Calculated properties

compound	space group	case	theory	remark	result
gas-phase formation of Rh(CH3S)(CO)2 and HCl from RhCl(CO)2 and CH3SH by protonolysis	-	-	ωB97X-D3(BJ)	-	ΔS of reaction at 1 bar and 298 K -37.1 J/(mol K); zero-point energy difference (products minus reactants) -4.9 kJ mol⁻¹
amorphous Ga-Zn oxide (Ga:Zn = 1:5)	-	Zn atom (bonded to 4 O; to 3 O without the defect; 3.49 Å from the defect) at an O vacancy (charge 0; the missing O was bonded to 2 Ga and 1 Zn; nearest metals Ga at 1.6 Å, Ga at 1.8 Å, Zn at 2.5 Å, Zn at 3.0 Å and Zn at 3.4 Å)	HSE06 on r2SCAN geometries	such values missed their lab check; a learned potential made the glass; the sign means little, as η is near 1	zinc-67 quadrupolar coupling C_Q -41.2 MHz
a 3-atom Ni cluster on 4H-SiC(0001), with one H on each top Si atom	-	lowest form found, including any reaction with the surface	rev-vdW-DF2	the same calculation in r2SCAN+rVV10 missed its lab check; it reacts with the surface, and a lower structure may well be missing	island binding energy per atom with respect to well-separated adatoms (> 0 if bound) 0.39 eV; energy per metal atom referenced to the bulk phase of the metal 1.46 eV
Ni2Si	Pnma	interstitial Co diffusion, axes b < a < c	optB86b-vdW on r2SCAN geometries	not checked against measurements	diffusion barrier along [010] 0.39 eV; migration energy for three-dimensional diffusion 0.50 eV; transition-state solution energy of Co, highest saddle, vs. elemental bulk Co 3.52 eV; true interstitial energy above the ground-state configuration on a host lattice site 0.20 eV; direct interstitial hopping barrier (no intermediate substitutional configuration) 0.46 eV
unmodified rhodium (111)	-	ordered monolayer of the alkyne C12H5F17 (R-C≡CH → RCC* + ½ H2, R = 1H,1H,2H,2H-perfluorodecyl)	BEEF-vdW on rev-vdW-DF2 geometries	not checked against measurements; a small difference, which magnifies errors	reaction energy per additional molecule as coverage goes from 2.30 to 2.68 nm⁻² (negative if favourable) -2.9 eV; reaction energy per additional molecule as coverage goes from 2.68 to 3.22 nm⁻² (negative if favourable) -2.2 eV
Ga-Zn-O in the amorphous phase (Ga:Zn at. ratio 1:1)	-	O atom (bonded to 2 Ga and 1 Zn; 3.32 Å from the defect) at interstitial H (charge +1; as a hydroxyl; nearest metals Ga at 2.4 Å, Ga at 2.5 Å, Zn at 2.8 Å, Zn at 2.8 Å and Ga at 3.0 Å)	LAK on r2SCAN geometries	such values missed their lab check; a learned potential made the glass	¹⁷O quadrupole coupling C_Q (eQV_zz/h) 5.39 MHz
In diffusion along the (10-12)[1-210] symmetric tilt grain boundary in hcp Ru	-	-	RPBE	the same calculation in r2SCAN missed its lab check	activation enthalpy of diffusion in the [1-210] direction, including any defect formation enthalpy 3.35 eV; activation enthalpy of diffusion in the [10-1-1] direction, including any defect formation enthalpy 4.00 eV; activation energy in the easiest direction minus the bulk value -1.08 eV; minimum Q_gb plus segregation energy, relative to lattice diffusion -1.75 eV
the reaction CHOH* → CH* + OH* on Al/Ru-terminated RuAl(110)	-	-	rev-vdW-DF2	this method missed its lab check	transition-state energy relative to the adsorbed reactant 0.03 eV
the aqueous cleavage of the Si-O bond of Si(OH)-O at a corner of the cage Si4O6, whose other corners bear H (a cluster model of SiO2) by water (helped by H3PO4)	-	3 further explicit waters, etchant at 1 mol/L, associative path	ωB97M-V/C-PCM//B3LYP-D4	this method missed its lab check	Gibbs free energy of association of the separated reactants into the reactant complex at 25 °C 19.0 kJ mol⁻¹; Gibbs energy of activation Δ‡G for TS1 measured from the isolated reactants (formation of the Si-O bond, 25 °C) 54.9 kJ mol⁻¹; free energy of the adduct intermediate relative to the isolated reactants at 25 °C 52.6 kJ mol⁻¹; free energy of the second transition state (Si–O bond breaking and 2 hydrogen transfers) with respect to the isolated reactants at 25 °C 69.7 kJ mol⁻¹; G_rel of the product complex (25 °C, reference: infinitely separated reactants) -31.8 kJ mol⁻¹
a-InGaZnO (In:Ga:Zn = 5:1:3)	-	O atom (bonded to 3 In and 1 Zn; to 4 In without the defect; 1.46 Å from the defect) at an O vacancy with one H 3.7 Å away (charge +1; as H on metal; the missing O was bonded to 3 In and 1 Zn; the metals nearest to the vacant site are Zn at 1.6 Å, In at 2.1 Å, In at 2.6 Å, Zn at 3.0 Å and In at 3.0 Å)	r2SCAN	not checked against measurements; a learned potential made the glass; without the cell's charged background, about 0.2 eV higher per unit of positive charge; with the core hole its sign may differ	ΔE_B(O 1s, initial state) with respect to the pristine-film O average -0.06 eV; initial-state chemical shift of the O 1s XPS binding energy from the same atom's defect-free value -0.30 eV
c-In2O3	-	Sc-for-In substitution, C2-symmetric In site, charge +2	r2SCAN + T-matrix	not checked against measurements; the defect's scattering is probably a little low; a charged defect's resonance can depend on the cell's size	lowest resonant phonon-scattering frequency, sharp or broad, from the scattering phase shifts 4.5 THz
the reaction AlI3* → AlI2* + I* on Al-terminated γ-TiAl(110) precovered with 17.5 Al per nm²	-	1.37 nm² cell	optB88-vdW//rev-vdW-DF2	the same calculation in rev-vdW-DF2 missed its lab check on clean surfaces' barriers; the clean surface's value is doubtful	transition-state energy relative to that on the clean surface, both referenced to the gas phase 0.60 eV
α-cristobalite SiO2(101) with 4.9 NH2 per nm²	-	etch step (*O)3Si(NH2) + HF(g) + HF(g) → (*O)3SiF + HF(g) + NH3(g) (HF replacing NH2, with a second HF as the proton's relay), 1.63 nm² cell	HSE06-D3(BJ)//r2SCAN+rVV10	the surface is metastable, as it has a lower form	computed pre-reaction bandgap of the thin slab with surface states 6.05 eV; E_HOMO − E_vac of the slab before reaction -6.70 eV; energy of the lowest unoccupied state of the initial slab, referenced to vacuum -0.64 eV; computed E_g (thin slab with surface states, after the step, any gaseous product desorbed) 5.92 eV; highest occupied energy level of the slab relative to vacuum after the reaction step and removal of any gaseous product -6.76 eV; position of the slab's lowest empty electronic level after the step and loss of any gaseous product (vacuum level set to zero) -0.85 eV
In-Ga-O in the amorphous phase (In:Ga at. ratio 1:2)	-	O atom (bonded to 1 In and 2 Ga; 2.85 Å from the defect) (the lower in coupling of 2 such) at an O vacancy holding two H (charge +2; as one H on metal and a hydroxyl; the missing O was bonded to 3 Ga; nearest metals Ga at 2.0 Å, Ga at 2.1 Å, Ga at 2.3 Å, Ga at 2.8 Å and Ga at 3.1 Å)	r2SCAN	such values missed their lab check; a learned potential made the glass	¹⁷O quadrupole coupling C_Q (eQV_zz/h) 4.80 MHz; EFG tensor asymmetry 0.24
the aqueous reaction H2O2 + Ge(OH)(OGeOH) → Ge(OH)(OOH) + Ge(OH)2	-	undissociated molecules at 1 mol/L in pure water, no explicit solvent	LC-ωPBE-D3(BJ)/SMD//B3LYP-D4	checked against only a few measurements	Gibbs free energy of reaction at 25 °C 7.0 kJ mol⁻¹
TaN	Fm-3m	isolated [110] nanowire with a diameter of 0.42 nm, made, 4 atoms per repeat, as Ta2N2	RPBE on rescaled r2SCAN geometries	this method missed its lab check on elements' work functions	electron work function 3.99 eV